a free-standing (010) film of 6 cation layers cut from monoclinic (P21/c) Hf0.5Zr0.5O2, Hf and Zr in alternate planes, with 1 × (O replaced by 2 F) on each face per 27 Å² cell / r²SCAN+rVV10 (remark: not checked against measurements) / mean M–(μ_2-F) bond distance on the face with the higher vacuum energy level: 2.12 Å / average partial charge (Bader) of F with cation coordination number 2 at the higher-vacuum-level termination: -0.75 e / mean M–(μ_2-O) bond distance on the face with the higher vacuum energy level: 1.97 Å / average partial charge (Bader) of O with cation coordination number 2 at the higher-vacuum-level termination: -1.18 e / mean M–(μ_3-O) bond distance on the face with the higher vacuum energy level: 2.15 Å / average partial charge (Bader) of O with cation coordination number 3 at the higher-vacuum-level termination: -1.32 e